When an O atom (bonded to 3 In and 1 Ga; 2.91 Å from the defect) at an O vacancy holding one H (charge +1; as H on metal; the missing O was bonded to 1 In and 2 Ga; nearest metals Ga at 1.8 Å, Ga at 2.2 Å, In at 2.3 Å, In at 3.2 Å and Ga at 3.2 Å) in a-In-Ga-O (cation ratio In:Ga = 3:1) is calculated with HSE06 on r2SCAN geometries (remark: such values missed their lab check; a learned potential made the glass), the quadrupole coupling C_Q of ¹⁷O is -1.88 MHz.
When an O atom (bonded to 1 Ga and 3 Zn at 1.83 to 2.27 Å) in amorphous In-Ga-Zn-O (In:Ga:Zn = 1:1:2) (defect-free, melt-quenched sample 4) is calculated with r2SCAN meta-GGA (remark: such values missed their lab check; a learned potential made the glass), the quadrupole coupling C_Q of ¹⁷O is -2.47 MHz and the field-gradient asymmetry η is 0.54.
We ran HSE06 on r2SCAN geometries on an O atom (bonded to 3 Ga; 3.80 Å from the defect) at an O vacancy holding one H (charge +1; as H on metal; the missing O was bonded to 2 In and 1 Ga; nearest metals In at 2.0 Å, Ga at 2.0 Å, In at 2.1 Å, Ga at 3.0 Å and In at 3.5 Å) in amorphous InGaZnO₄ with a low mass density of 5.24 g cm⁻³ (remark: such values missed their lab check; a learned potential made the glass) and found that its quadrupole coupling C_Q of ¹⁷O is 5.03 MHz.
We ran HSE06 on r2SCAN geometries on an O atom (bonded to 4 In; 3.96 Å from the defect) at an O vacancy (charge +2; the missing O was bonded to 4 In; nearest metals In at 1.9 Å, In at 2.3 Å, In at 2.6 Å, In at 2.8 Å and In at 3.0 Å) in glassy In₂O₃ (remark: such values missed their lab check; a learned potential made the glass) and found that its quadrupole coupling C_Q of ¹⁷O is 1.27 MHz.
When an O atom (bonded to 2 In and 2 Zn; to 3 In and 1 Zn without the defect; 2.99 Å from the defect) at an O vacancy holding one H (charge +1; as H on metal; the missing O was bonded to 4 Zn; nearest metals Zn at 2.1 Å, Zn at 2.3 Å, Zn at 2.4 Å, Zn at 2.6 Å and Zn at 3.3 Å) in amorphous In-Ga-Zn oxide (In:Ga:Zn = 1:1:4) is calculated with r2SCAN meta-GGA (remark: such values missed their lab check; a learned potential made the glass; includes a lasting rearrangement of the glass), the quadrupole coupling C_Q of ¹⁷O is -2.06 MHz and the field-gradient asymmetry η is 0.77.
We ran r2SCAN meta-GGA on an O atom (bonded to 1 In, 1 Ga and 2 Zn at 1.89 to 2.15 Å) in amorphous In-Ga-Zn-O (In:Ga:Zn = 1:3:2) (defect-free, melt-quenched sample 1) (remark: such values missed their lab check; a learned potential made the glass) and found that its quadrupole coupling C_Q of ¹⁷O is 2.23 MHz and its field-gradient asymmetry η is 0.59.
When an O atom (bonded to 4 Zn; 3.35 Å from the defect) at an O vacancy holding one H (charge +1; as H on metal; the missing O was bonded to 1 Ga and 3 Zn; nearest metals Zn at 1.8 Å, Zn at 1.9 Å, Zn at 2.3 Å, Ga at 2.8 Å and Zn at 3.3 Å) in amorphous In-Ga-Zn-O (In:Ga:Zn = 1:3:6) is calculated with LAK on r2SCAN geometries (remark: such values missed their lab check; a learned potential made the glass), the quadrupole coupling C_Q of ¹⁷O is 1.00 MHz.
We ran LAK on r2SCAN geometries on an O atom (bonded to 3 In; 1.67 Å from the defect) at interstitial H (charge -1; as a hydroxyl; nearest metals In at 2.6 Å, Zn at 2.7 Å, In at 2.7 Å, In at 2.7 Å and In at 2.8 Å) in amorphous In-Ga-Zn-O (In:Ga:Zn = 2:1:2) (remark: such values missed their lab check; a learned potential made the glass; it may ionize in a larger cell; metals trap two of the electrons, and in HSE06 such forms are almost never as stable as charge +1; includes a lasting rearrangement of the glass) and found that its quadrupole coupling C_Q of ¹⁷O is 4.04 MHz.
When an O atom (bonded to 4 Ga at 1.89 to 2.24 Å) in glassy Ga₂O₃ (defect-free, melt-quenched sample 4) is calculated with LAK on r2SCAN geometries (remark: such values missed their lab check; a learned potential made the glass), the quadrupole coupling C_Q of ¹⁷O is 2.55 MHz.
When an O atom (bonded to 1 In, 1 Ga and 1 Zn; 2.83 Å from the defect) at an O vacancy (charge 0; the missing O was bonded to 4 In; nearest metals In at 1.9 Å, In at 2.2 Å, In at 2.6 Å, In at 2.7 Å and Zn at 3.2 Å) in amorphous In-Ga-Zn-O (In:Ga:Zn = 2:1:1) is calculated with LAK on r2SCAN geometries (remark: such values missed their lab check; a learned potential made the glass), the quadrupole coupling C_Q of ¹⁷O is 5.10 MHz.
We ran LAK on r2SCAN geometries on an O atom (bonded to 2 In and 2 Zn; 2.83 Å from the defect) at interstitial H (charge +1; as a hydroxyl; nearest metals Zn at 2.4 Å, Zn at 2.5 Å, Zn at 2.6 Å, Zn at 2.6 Å and Zn at 2.7 Å) in a-In-Zn-O (cation ratio In:Zn = 1:5) (remark: such values missed their lab check; a learned potential made the glass; includes a lasting rearrangement of the glass) and found that its quadrupole coupling C_Q of ¹⁷O is 3.57 MHz.
We ran r2SCAN meta-GGA on an O atom (bonded to 2 In and 1 Ga at 1.77 to 2.17 Å) in a-In-Ga-O (cation ratio In:Ga = 1:1) (defect-free, melt-quenched sample 4) (remark: such values missed their lab check; a learned potential made the glass) and found that its quadrupole coupling C_Q of ¹⁷O is 4.74 MHz and its field-gradient asymmetry η is 0.46.
We ran r2SCAN meta-GGA on an O atom (bonded to 1 In and 3 Zn; 3.11 Å from the defect) at an O vacancy (charge 0; the missing O was bonded to 2 In and 2 Zn; nearest metals Zn at 2.1 Å, In at 2.3 Å, Zn at 2.3 Å, In at 2.5 Å and Zn at 2.9 Å) in amorphous In-Ga-Zn oxide (In:Ga:Zn = 5:1:6) (remark: such values missed their lab check; a learned potential made the glass; it may ionize in a larger cell) and found that its quadrupole coupling C_Q of ¹⁷O is 1.88 MHz and its field-gradient asymmetry η is 0.81.
We ran HSE06 on r2SCAN geometries on an O atom (bonded to 2 In, 1 Ga and 1 Zn at 1.94 to 2.38 Å) in amorphous In-Ga-Zn oxide (In:Ga:Zn = 4:2:3) (defect-free, quenched sample 4) (remark: such values missed their lab check; a learned potential made the glass) and found that its quadrupole coupling C_Q of ¹⁷O is 3.28 MHz.
When an O atom (bonded to 2 In and 1 Zn; 1.73 Å from the defect) at interstitial H (charge +1; as a hydroxyl; nearest metals Zn at 2.4 Å, In at 2.7 Å, In at 2.7 Å, Zn at 2.8 Å and In at 2.9 Å) in a-In-Zn-O (cation ratio In:Zn = 2:1) is calculated with LAK on r2SCAN geometries (remark: such values missed their lab check; a learned potential made the glass; includes a lasting rearrangement of the glass), the quadrupole coupling C_Q of ¹⁷O is 1.90 MHz.
We ran r2SCAN with semicore states on an O atom (bonded to 4 In at 2.07 to 2.28 Å) in amorphous In-Zn oxide (In:Zn = 5:1) (defect-free, quenched sample 2) (remark: such values missed their lab check; a learned potential made the glass) and found that its quadrupole coupling C_Q of ¹⁷O is 3.86 MHz.
We ran LAK on r2SCAN geometries on an O atom (bonded to 1 In and 3 Zn; 2.84 Å from the defect) at an O vacancy holding one H (charge +1; as H on metal; the missing O was bonded to 1 In, 1 Ga and 2 Zn; nearest metals Ga at 1.7 Å, In at 2.2 Å, Zn at 2.9 Å, Zn at 3.0 Å and Zn at 3.0 Å) in amorphous In-Ga-Zn-O (In:Ga:Zn = 3:1:2) (remark: such values missed their lab check; a learned potential made the glass; includes a lasting rearrangement of the glass) and found that its quadrupole coupling C_Q of ¹⁷O is -3.18 MHz.
We ran LAK on r2SCAN geometries on an O atom (bonded to 2 In and 2 Ga; 3.67 Å from the defect) at an O vacancy (charge 0; the missing O was bonded to 1 In, 1 Ga and 1 Zn; nearest metals Ga at 1.6 Å, Zn at 1.8 Å, In at 2.0 Å, Zn at 3.4 Å and Ga at 3.5 Å) in amorphous In-Ga-Zn-O (In:Ga:Zn = 1:2:1) (remark: such values missed their lab check; a learned potential made the glass) and found that its quadrupole coupling C_Q of ¹⁷O is 3.21 MHz.
We ran HSE06 on r2SCAN geometries on an O atom (bonded to 2 In, 1 Ga and 1 Zn; 2.60 Å from the defect) at an O vacancy holding one H (charge -1; as H on metal; the missing O was bonded to 3 In and 1 Ga; nearest metals Ga at 1.6 Å, In at 1.7 Å, In at 2.3 Å, In at 2.5 Å and Ga at 3.7 Å) in amorphous In-Ga-Zn oxide (In:Ga:Zn = 3:2:1) (remark: such values missed their lab check; a learned potential made the glass; it may ionize in a larger cell; metals trap two of the electrons, and in HSE06 such forms are almost never as stable as charge +1) and found that its quadrupole coupling C_Q of ¹⁷O is -3.49 MHz.
When an O atom (bonded to 3 In and 1 Ga; to 2 In and 1 Ga without the defect; 3.67 Å from the defect) at an O vacancy (charge +2; the missing O was bonded to 2 In and 1 Ga; nearest metals In at 2.1 Å, In at 2.2 Å, Ga at 2.2 Å, In at 3.2 Å and In at 3.9 Å) in amorphous In-Ga-Zn-O (In:Ga:Zn = 4:1:1) is calculated with r2SCAN meta-GGA (remark: such values missed their lab check; a learned potential made the glass), the quadrupole coupling C_Q of ¹⁷O is -2.74 MHz and the field-gradient asymmetry η is 0.86.
When an O atom (bonded to 4 Zn at 1.92 to 2.00 Å) in amorphous In-Ga-Zn-O (In:Ga:Zn = 2:1:3) (defect-free, melt-quenched sample 2) is calculated with r2SCAN meta-GGA (remark: such values missed their lab check; a learned potential made the glass), the quadrupole coupling C_Q of ¹⁷O is 2.11 MHz and the field-gradient asymmetry η is 0.63.